Simulation summary

We ran rev-vdW-DF2 on rock-salt germanium selenide and found that its lattice constant a is 5.639 Å, its density is 5.616 g/cm³, its mean distance to the nearest neighbour is 2.819 Å, its shortest distance from Se to its first shell of neighbours is 2.819 Å and its longest distance from Se to its first shell of neighbours is 2.819 Å. In the lab, it shows a = 5.73 Å (high-temperature cubic B1). In the lab, GeSe (orthorhombic, Pnma) shows a density of 5.6 g/cm³ (298 K).

When Ba2Pd4PAs3 [P4mm] (-1% biaxial strain in the (110) plane) is calculated with PBE, the lattice constant a is 4.376 Å, the lattice constant c is 11.58 Å, the density is 7.163 g/cm³, the mean distance to the nearest neighbour is 2.702 Å, the shortest distance from P to its first shell of neighbours is 2.452 Å and the longest distance from P to its first shell of neighbours is 2.531 Å.

When Ga5AlN6 [Cm] (-1.2% uniaxial strain along [010]) is calculated with PBE, the lattice constant a is 11.83 Å, the lattice constant b is 3.165 Å, the lattice constant c is 7.632 Å, the density is 5.533 g/cm³, the mean distance to the nearest neighbour is 1.941 Å and the shortest distance from N to its first shell of neighbours is 1.904 Å.

When MgCuPCl [Pmm2] (+1.5% uniaxial strain along [100]) is calculated with PBE, the lattice constant a is 3.549 Å, the lattice constant b is 4.268 Å, the lattice constant c is 6.090 Å, the density is 2.777 g/cm³, the mean distance to the nearest neighbour is 2.329 Å and the shortest distance from P to its first shell of neighbours is 2.211 Å.